First-principles data

formula, case, theory, remark, reaction enthalpy at 298 K [kJ/mol]
gas-phase ligand exchange Ir(Me-amd)(CO)2 + SiH2Cl2 → IrCl(CO)2 + SiH2ClN(C(CH3)(NCH3))(CH3), "Me-amd: N,N'-dimethylacetamidinate", PBE0-D3(BJ)//ωB97X-D3(BJ), not checked against measurements, 76.7
gas-phase silylation Co(Me-amd)2 + SiH4 → Co(Me-amd)(SiH3) + HMe-amd, "HMe-amd: N,N'-dimethylacetamidine, Me-amd: N,N'-dimethylacetamidinate", PBE0-D3(BJ)//ωB97X-D3(BJ), not checked against measurements, 106.4
gas-phase oxidative addition WCp2 + GeH4 → WH(GeH3)Cp2, -, PW6B95-D3(BJ)//ωB97X-D3(BJ), the same calculation in ωB97M-V missed its lab check on transition metals' reaction enthalpies; strong spin-orbit coupling is left out, -205.0
the gas-phase ligand exchange MoO(CH3)2Cl2 + Al(CH3)3 → MoO(CH3)3Cl + Al(CH3)2Cl, -, CCSD(T)//ωB97X-D3(BJ), not checked against measurements, -60.8